{"formula": "cubic IrF3", "sg": "Fd-3m", "case": "iridium-193 Mössbauer spectra", "xc": "r²SCAN", "Ir isomer shift δ (vs. Ir metal) [mm/s]": -3.17}
{"formula": "tetragonal Sr2IrCuC", "sg": "P4/mmm", "case": "iridium-193 Mössbauer spectra", "xc": "r²SCAN", "Ir isomer shift δ (vs. Ir metal) [mm/s]": 1.82}
{"formula": "monoclinic Mg3IrGa3", "sg": "C2/m", "case": "iridium-193 Mössbauer spectra", "xc": "r²SCAN", "Ir isomer shift δ (vs. Ir metal) [mm/s]": 0.70}
{"formula": "Ti2IrZn2", "sg": "Cmmm", "case": "193Ir Mössbauer spectrum", "xc": "r²SCAN", "Ir isomer shift δ (vs. Ir metal) [mm/s]": 0.94}
{"formula": "tetragonal Ir2ZrAl", "sg": "P4/mmm", "case": "iridium-193 Mössbauer spectra", "xc": "r²SCAN", "Ir isomer shift δ (vs. Ir metal) [mm/s]": 0.44}
{"formula": "tetragonal Ca2RuIrSi2", "sg": "P-4m2", "case": "iridium-193 Mössbauer spectra", "xc": "r²SCAN", "Ir isomer shift δ (vs. Ir metal) [mm/s]": 0.22}
{"formula": "ScIr2Ga", "sg": "P4/mmm", "case": "193Ir Mössbauer spectrum", "xc": "r²SCAN", "Ir isomer shift δ (vs. Ir metal) [mm/s]": -0.19}
{"formula": "cubic YScRuIr", "sg": "F-43m", "case": "iridium-193 Mössbauer spectra", "xc": "r²SCAN", "Ir isomer shift δ (vs. Ir metal) [mm/s]": 1.31, "quadrupole splitting ΔEQ of Ir [mm/s]": 0.00}
{"formula": "Mg2Ir2Sn", "sg": "C2/c", "case": "193Ir Mössbauer spectrum", "xc": "r²SCAN", "Ir isomer shift δ (vs. Ir metal) [mm/s]": 0.98}
{"formula": "monoclinic Ba8IrPt2", "sg": "C2/m", "case": "iridium-193 Mössbauer spectra", "xc": "r²SCAN", "Ir isomer shift δ (vs. Ir metal) [mm/s]": 3.00}
{"formula": "cubic TiNiIrGa", "sg": "F-43m", "case": "iridium-193 Mössbauer spectra", "xc": "r²SCAN", "Ir isomer shift δ (vs. Ir metal) [mm/s]": 0.93}
{"formula": "NaIrTl2H6", "sg": "P-3m1", "case": "193Ir Mössbauer spectrum", "xc": "r²SCAN", "Ir isomer shift δ (vs. Ir metal) [mm/s]": 0.45}
{"formula": "hexagonal YbIr3B2", "sg": "P6/mmm", "case": "iridium-193 Mössbauer spectra", "xc": "r²SCAN", "Ir isomer shift δ (vs. Ir metal) [mm/s]": -0.19}
{"formula": "orthorhombic Fe3Rh3Ir2", "sg": "Pmmm", "case": "iridium-193 Mössbauer spectra", "xc": "r²SCAN", "Ir isomer shift δ (vs. Ir metal) [mm/s]": 0.69}
{"formula": "W3MnIr4", "sg": "I4/mmm", "case": "193Ir Mössbauer spectrum", "xc": "r²SCAN", "Ir isomer shift δ (vs. Ir metal) [mm/s]": 0.80}
{"formula": "orthorhombic Zr3Ir2Si3", "sg": "Cmcm", "case": "iridium-193 Mössbauer spectra", "xc": "r²SCAN", "Ir isomer shift δ (vs. Ir metal) [mm/s]": 0.23}